Calculated properties

monoclinic ordered Cd0.5Zn0.5Te0.75Se0.25 (C2); DFT (r2SCAN); magnetic moment per atom 0.00 Bohr magnetons per atom
Ge4Te3S (Pmn21); hybrid DFT (HSE06); magnetic moment per atom 0.00 Bohr magnetons per atom
orthorhombic Y6RuZn5 (Cmmm); DFT (r2SCAN); magnetic moment per atom 0.00 Bohr magnetons per atom
triclinic BeZn7In8P8S8 (P1); hybrid DFT (HSE06); magnetic moment per atom 0.00 Bohr magnetons per atom
tetragonal Mn3Ni9Ga4 (P4/mmm); DFT (r2SCAN); magnetic moment per atom 0.95 Bohr magnetons per atom
orthorhombic bismuth metasilicate (Cmc21); r2SCANh; magnetic moment per atom 0.00 Bohr magnetons per atom
tetragonal ordered Mg0.5Hg0.5Se (I-42d); r2SCAN+rVV10; magnetic moment per atom 0.00 Bohr magnetons per atom
BaNb3O7N (Cm); hybrid DFT (HSE06); magnetic moment per atom 0.00 Bohr magnetons per atom
tetragonal ordered Mg0.5Cd0.5SiP2 (I-4); hybrid DFT (HSE06); magnetic moment per atom 0.00 Bohr magnetons per atom
β-DyAl3; DFT (PBEsol) (remark: 4f moments left out); magnetic moment per atom 0.00 Bohr magnetons per atom
hexagonal Hf5BSb3 (P63/mcm); DFT (r2SCAN); magnetic moment per atom 0.00 Bohr magnetons per atom
orthorhombic CsSmZnTe3 (Cmcm); r2SCAN+rVV10 (remark: 4f moments left out); magnetic moment per atom 0.00 Bohr magnetons per atom